First-principles data

Compound & Symmetry & System & Theory & Remark & Electron effective mass m* [m_e] \\
\hline
FrRbK2Cl4 & P2/m & - & PBEsol & - & 0.41 \\
C4H4S2 & P21 & - & r²SCAN+D3(BJ)-ATM & doubtful & 5.12 \\
beta-oxygen & R-3m & - & TM & - & 2.97 \\
cubic tin(IV) sulfide (SnS2) & Fd-3m & +3.6% shear strain between [001] and [110] & r2SCAN & - & 0.40 \\
monoclinic PbCuF4 & C2/m & - & HSE06 & - & 1.61 \\
orthorhombic Na2PtS2 & Immm & - & optPBE-vdW & doubtful & 0.42 \\
trigonal GaAlPAs & P3m1 & +3% biaxial strain in the (0001) plane & PBEsol & - & 0.08 \\
tetragonal BeZn4Se5 & I-4 & - & GLLB-SC & - & 0.15 \\